Q: What does r2SCAN+D3(BJ)-ATM give for trigonal Mg3Cd2ZnTe6 (P3m1)?
A: The me* is 0.16 m_0.

Q: What does optB88-vdW give for In2S2Se (Immm) (remark: doubtful: the gap is so narrow that the bands may be inverted)?
A: The me* is 0.07 m_0.

Task: estimate the DFT-HSE06 result for AgSc3As2Se2 (P-4m2).
Answer: me* 1.20 m_0

Q: What does MVS give for trigonal Li6AsP (P-3m1) (superlattice with 2/2 periodicity)?
A: The me* is 0.30 m_0.

Q: What does DFT-HSE06 give for hexagonal KGdPo2 (P63/mmc)?
A: The me* is 0.45 m_0.

Q: What does HLE16 give for monoclinic Sr2ZnO2Cl2 (C2/m)?
A: The me* is 0.59 m_0.

Task: estimate the DFT-PBEsol result for orthorhombic BaSrZr2O6 (Imm2).
Answer: me* 0.66 m_0

Task: estimate the BEEF-vdW result for monoclinic SrPbC4N4S4 (C2) (remark: doubtful).
Answer: me* 0.98 m_0

Q: What does MGGAC give for TlGaSSe (R3m)?
A: The me* is 0.19 m_0.

Q: What does DFT-PBEsol give for tetragonal KRb2TeF (P4/mmm)?
A: The me* is 0.25 m_0.

Task: estimate the DFT-HSE06 result for cubic Sr6SnS8 (Fm-3m).
Answer: me* 0.39 m_0

Task: estimate the DFT-r2SCAN result for rhombohedral Li2SnGeBr6 (R3) (remark: doubtful: this method may have relaxed the cell to another structure than the given one).
Answer: me* 1.01 m_0

Q: What does DFT-HSE06 give for Pb2HgZn3O6 (P3m1)?
A: The me* is 0.30 m_0.

Task: estimate the SCAN result for tetragonal Sr3PbO4 (I4mm).
Answer: me* 0.68 m_0

Task: estimate the DFT-r2SCAN result for AgIn4AlSe8 (P-42m).
Answer: me* 0.16 m_0

Q: What does DFT-HSE06 give for tetragonal BeAg2TiSe4 (I-4)?
A: The me* is 1.01 m_0.